DFT results

Within r²SCAN+rVV10 with HSE06 band edges, Ge on Se's site in MgZnSe2 (space group P-4m2) (an ordered alloy) (remark: such peaks were too low in GaN) is found to have a PL peak position for radiative hole capture by the -1 charge state of 1.38 eV.
Interstitial Pd in Mg3CdTe4 (space group P-43m) (an ordered alloy) was studied in r²SCAN+rVV10 with HSE06 band edges (remark: a lower state may be missing; such peaks were too low in GaN), where its PL peak position for radiative electron capture by the +1 charge state equals 1.94 eV.